First-principles data

PET-OMAD-S (machine-learned potential) run on CdAlSbSe(11-20) slab in R3m, no. 160, 15.2 Å film finished: surface energy per unit area = 0.4 J/m^2
DFT-LDA run on ordered MgSe0.5Te0.5(11-20) slab in R3m, no. 160, 10.9 Å film (remark: doubtful: it includes the strain energy of another functional's geometry) finished: surface energy per unit area = 0.4 J/m^2